Calculated properties

LAK on r²SCAN geometries gives an O atom (bonded to 1 In and 2 Ga; 3.30 Å from the defect) at an O vacancy (charge +2; the missing O was bonded to 4 Ga; nearest metals Ga at 2.1 Å, Ga at 2.1 Å, Ga at 2.1 Å, Ga at 2.2 Å and Ga at 3.3 Å) in amorphous ternary oxide containing indium and gallium in a mole ratio of 1 to 2 (remark: such values missed their lab check; a learned potential made the glass) an electric quadrupole coupling constant C_Q of the O-17 nucleus of 5.45 MHz.
r²SCAN predicts that a C dopant on an O site next to a S dopant on an O site in quartz (SiO2) in No. 154 (charge +1, C1 symmetry) has a C-S bond distance at the defect site of 1.768 angstrom and a total magnetic moment (spin contribution) of 1 μ_B.
ωB97M-V/C-PCM//B3LYP-D4 predicts that the aqueous cleavage of the Sn-O bond of Sn(OH)3-OGa(OH)2(H2O) (a cluster model of an oxide of In, Ga, Zn or Sn, such as IGZO or ITO) by H3PO4 (3 further explicit waters, etchant at 1 mol/L, a path on which the metal first binds the new group) (remark: this method missed its lab check; the change with temperature is unreliable; rough, as its top isn't a saddle; the metal has fewer neighbors than in many solids, so may react far more easily than its film; the metal may hold too few waters; ωB97M-V's barriers on metals are below measured ones; forms with a further bridge, which can be much lower, were left out) has a per-bond log10 TST rate (rate in s⁻¹) for 1 M etchant at T = 80 °C of -0.9 and a per-bond log10 TST rate (rate in s⁻¹) for 1 M etchant at T = 160 °C of 1.5.
r²SCAN gives a Zn atom (neighbours O at 1.93, 1.94, 1.94 and 2.05 Å; nearest metal Zn at 3.06 Å) in low-density a-InGaZnO4 (ρ = 5.53 g/cm³) (defect-free, quenched sample 5) (remark: not checked against measurements; a learned potential made the glass) an initial-state Zn 1s core-level binding energy shift relative to the Zn average in the defect-free film of -0.21 eV.
r²SCAN gives a Si dopant on an Al site in alpha-Al2O3 (charge -1, C3 symmetry) a mean Si–O distance (defect Si to 3 O neighbours) of 1.717 angstrom and a total magnetic moment (spin contribution) of 0 μ_B.
harmonic transition-state theory on rev-vdW-DF2 predicts that the surface reaction Mo(NH2)Br2(ads) → MoBr2(ads) + NH2(ads) on Mo/N-terminated β-Mo2N(001) (remark: this method missed its lab check on barriers) has a 200 °C forward rate constant, log10(k/s⁻¹) of 7.1, a 300 °C forward rate constant, log10(k/s⁻¹) of 8.2, a 400 °C forward rate constant, log10(k/s⁻¹) of 8.9 and a log10 of the reverse rate constant in s⁻¹ at 300 °C, per site at unit coverages of 8.4.
ωB97X-D3(BJ) gives gaseous IrOF3⁺ (doublet, cation of: trifluorooxoiridium) a maximum Hirshfeld spin population on a single F atom of 0.05.
rev-vdW-DF2//r²SCAN+rVV10 predicts that the reaction SiH3Cl(g) → SiH2Cl* + H* (dissociative adsorption) at two bonded surface atoms (bare Si and bare Si) on Si(110) surface with its remaining dangling bonds terminated by H (1.25 nm² cell) (remark: not checked against measurements) has a binding energy before reaction (negative if bound) of -0.41 eV and a reaction energy from separated reactants to product of -2.19 eV.
ωB97M-V//ωB97X-D3(BJ) gives the gas-phase dissociation Nb(NtBu)Br3 → Nb(NtBu)Br2 + Br (remark: not checked against measurements) a 0 K bond dissociation energy of 3.76 eV.
r²SCAN predicts that ZrO2 in the polar orthorhombic Pca2_1 structure with Gd replacing 6.25% and Ce replacing 3.12% of the cations, charge-balanced by vacancies on 1.56% of the O sites (stress-free, one quasi-random Zr29Gd2CeO63 cell, uniform polarization reversal with oxygen crossing the cation planes, through Pbcm) (remark: not checked against measurements) has an energy barrier for polarization reversal of 139.3 meV per formula unit, an energy offset of the reversed-polarization state from the starting state, without dopant migration of 16.5 meV per formula unit and a c-axis spontaneous polarization, half the polarization change on switching of 69.4 μC/cm².
LC-ωPBE-D3(BJ)/SMD//B3LYP-D4 predicts that the aqueous reaction HBr + Al(OH)2(NHAl(OH)2(H2O))(H2O) → Al(OH)2(NH2)(H2O) + AlBr(OH)2(H2O) (undissociated molecules at 1 mol/L in pure water, no explicit solvent) (remark: checked against only a few measurements) has a Δ_rG(25 °C) of -69.3 kJ/mol.
r²SCAN-D4//ωB97X-D3(BJ) predicts that electron attachment to an isolated SnH3(OH) molecule with dissociation into neutral SnH3 and the OH⁻ anion (remark: not checked against measurements) has a thermochemical threshold at 0 K of 2.08 eV.
r²SCAN+rVV10 gives polar orthorhombic (Pca21) Hf0.5Zr0.5O2 with Ga on 3.12% of the cation sites and Ta on 3.12% of the cation sites (stress-free, one quasi-random Hf15Zr15GaTaO64 cell, uniform polarization reversal with the polar and spacer layers swapping roles) (remark: not checked against measurements) an energy offset of the reversed-polarization state from the starting state, without dopant migration of -1.0 meV per formula unit and a c-axis spontaneous polarization, half the polarization change on switching of 51.6 μC/cm².
LAK on r²SCAN geometries predicts that an In atom (bonded to 5 O at 2.05 to 2.48 Å) in amorphous In-Ga-Zn oxide (In:Ga:Zn = 2:1:1) (defect-free, quenched sample 4) (remark: such values missed their lab check, which had only other elements; a learned potential made the glass) has a ¹¹⁵In nuclear quadrupole coupling constant (C_Q) of -294 MHz.
ωB97X-D3(BJ) gives an intermediate of the gas-phase ligand exchange Rh(hfac)(CO)2 + AlH3 → RhH(CO)2 + AlH2(hfac) (singlet, with both the old and the new bonds; hfac: hexafluoroacetylacetonate) a scissile Rh–O bond distance of 2.08 angstrom, a MBO(Rh–O) for the bond broken during the reaction of 0.28, a scissile Al–H bond distance of 1.89 angstrom, a MBO(Al–H) for the bond broken during the reaction of 0.29, a d(Rh–H) for the bond formed by the reaction of 1.63 angstrom and a Rh–H Mayer BO (bond made in the reaction) of 0.63.
HSE06 on r²SCAN geometries gives an O atom (bonded to 1 In and 3 Zn; 2.96 Å from the defect) at an O vacancy holding one H (charge +1; as H on metal; the missing O was bonded to 1 In, 1 Ga and 2 Zn; nearest metals Ga at 1.7 Å, In at 2.2 Å, Zn at 2.9 Å, Zn at 3.0 Å and Zn at 3.0 Å) in amorphous In-Ga-Zn oxide (In:Ga:Zn = 3:1:2) (remark: such values missed their lab check; a learned potential made the glass; includes a lasting rearrangement of the glass) an electric quadrupole coupling constant C_Q of the O-17 nucleus of 3.57 MHz.
HSE06 predicts that oxygen atom at a regular site near the amorphous HfO2/amorphous InGaZnO4 interface (4.0 Å into the amorphous InGaZnO4 from interface 1, total charge +1, reaction: O-H → H on another O, sought towards the channel's middle) (remark: one path at one site in one model; an end point may not be fully relaxed; may include a change elsewhere in the stack; the path dips below its start; the reactants have a lower arrangement; the start differs between HSE06 and r2SCAN; not checked against measurements) has an E_a (forward) of 0.10 eV and a reaction energy of -0.31 eV.
PBE0-D3(BJ) on r²SCAN+rVV10 geometries gives one Xe atom in Si40O40N18C10H14 model of amorphous SiOCN with 11 at.% hydrogen (remark: not checked against measurements; the glass is a bond-switching model) a median lowest-site insertion energy E_ins (5 cells, free-gas reference, negative = bound) of -0.45 eV.
optB88-vdW//rev-vdW-DF2 gives iodine adatom layer on the aluminum-terminated NiAl(100) surface (1.0 nm² cell) (remark: not checked against measurements) an average formation energy per adsorbed species at 7.0 per square nanometre, relative to I2 in the gas phase of -2.05 eV, an average formation energy per adsorbed species at 8.0 per square nanometre, relative to I2 in the gas phase of -1.78 eV and an average formation energy per adsorbed species at 9.0 per square nanometre, relative to I2 in the gas phase of -1.54 eV.
scalar-relativistic MP2 predicts that a single gas-phase pair of neutral C and Zr atoms (lowest electronic state found, relative to the separate atoms) (remark: not checked against measurements) has an E_int at R = 0.125 Å of 11119.0 eV, an E_int at R = 0.15 Å of 8022.7 eV, an E_int at R = 0.2 Å of 4681.8 eV, an E_int at R = 0.25 Å of 3038.0 eV, an E_int at R = 0.3 Å of 2034.2 eV and an E_int at R = 0.35 Å of 1393.0 eV.
LDA on r²SCAN+rVV10 geometries predicts that brookite TiO2(010) (Pbca, free-standing slab, 7 cation layers) (indexed on a 9.2 × 5.4 × 5.1 Å cell, bare) (remark: not checked against measurements; these methods wrongly put other TiO2 phases below rutile) has an energy relative to bulk rutile (P42/mnm) of 218.1 meV per cation and a parent-crystal energy referenced to the bulk P42/mnm rutile phase of -31.7 meV per cation.
HSE06 predicts that P in an interstitial position in 2H-MoSe2 in No. 194 has a nearest-neighbour P–Se distance, charge state 0 of 2.09 angstrom and a nearest-neighbour P–Se distance, charge state -1 of 2.05 angstrom.
rev-vdW-DF2 predicts that the reaction Zr(CH3NCH2)(N(CH3)2)* → Zr(N(CH3)2)* + CH3NCH2* on Si-terminated ZrSi2(021) (axes c < a < b) (remark: this method missed its lab check; the saddle has no imaginary mode on a rigid slab) has an activation energy from the adsorbed reactant of 1.12 eV.
r²SCAN gives the fcc Au Σ3 [1-10] ATGB with (771)/(113) planes (remark: this method missed its lab check) a grain boundary formation energy of 0.177 J/m2 and a V_exc per unit area of 0.17 angstrom.